## RbBr2F [No. 123]
PBEsol results
remark: without LO-TO splitting
highest zone-center phonon: 279 cm⁻¹

## InAgTe2 [No. 123]
r2SCAN results
formation energy: -0.23 eV per atom
experimental value: InAgTe2 (I-42d): formation enthalpy = -123 kJ/mol